the reaction HiPr-amd* → iPr-amd* + H* on Al-terminated Ni2Al3(10-11) (HiPr-amd: N,N'-diisopropylacetamidine, iPr-amd: N,N'-diisopropylacetamidinate) was studied in rev-vdW-DF2, where its N–H distance in the transition state, breaking bond equals 1.56 Å, its ν_imag of the transition state (magnitude, slab frozen) equals 1272 cm⁻¹, its net Bader charge of the adsorbate at the transition state equals -2.48 e and its zero-point energy contribution to the forward activation barrier equals -0.27 eV.

the reaction NH* → H* + N* on Pt(111) was studied in rev-vdW-DF2, where its N–H distance in the transition state, breaking bond equals 1.48 Å, its ν_imag of the transition state (magnitude, slab frozen) equals 1139 cm⁻¹, its net Bader charge of the adsorbate at the transition state equals -0.44 e and its zero-point energy contribution to the forward activation barrier equals -0.17 eV.